Computed values

formula  symmetry  method  remark  Pugh ratio (K/G)  longitudinal sound velocity [km s⁻¹]  transverse speed of sound [km s⁻¹]  mean sound speed [km s⁻¹]  θ_Debye [K]  glass limit of κ_lat [W m⁻¹ K⁻¹]  experimental value
GaIrNiZr  #119  DFT-r2SCAN  metallic, and in good metals electrons carry most of the heat  4.50  4.67  1.93  2.19  264  0.78  -
Ag2Y3Si4  #12  DFT-r2SCAN  metallic, and in good metals electrons carry most of the heat  1.67  5.62  3.24  3.60  393  0.91  -
CrMg6S8  #225  DFT-r2SCAN  metallic, and in good metals electrons carry most of the heat  2.80  6.18  3.04  3.41  385  0.98  -
Sn3IrCo2Sc3  #189  DFT-r2SCAN  metallic, and in good metals electrons carry most of the heat  2.02  4.75  2.59  2.89  326  0.79  -
Ga2PtIrCa  #129  DFT-r2SCAN  metallic, and in good metals electrons carry most of the heat  3.93  4.01  1.75  1.97  222  0.60  -
chalcopyrite CdGeAs2  I-42d  r2SCAN+rVV10  -  2.08  4.34  2.35  2.63  268  0.59  longitudinal speed of sound = 3.78 km/s, Debye temperature = 257 K (chalcopyrite, 4.2 K, from elastic constants)
Ir2CoCr  #59  DFT-r2SCAN  metallic, and in good metals electrons carry most of the heat  1.81  5.09  2.87  3.19  404  1.1  -
NbHf3Sc4N8  #166  DFT-r2SCAN  metallic, and in good metals electrons carry most of the heat  1.35  7.65  4.67  5.16  683  1.9  -
Ca2PdSi  R3m  r2SCAN+rVV10  metallic, and in good metals electrons carry most of the heat  2.20  3.94  2.10  2.35  229  0.49  -
manganese orthotellurate  #148  r2SCAN+U  -  2.53  6.12  3.12  3.49  451  1.3  -
SnTe5  #10  r2SCAN+rVV10  metallic, and in good metals electrons carry most of the heat  3.19  2.91  1.37  1.54  144  0.31  -
Ir3Co  #123  DFT-r2SCAN  metallic, and in good metals electrons carry most of the heat  1.64  5.44  3.15  3.50  438  1.2  -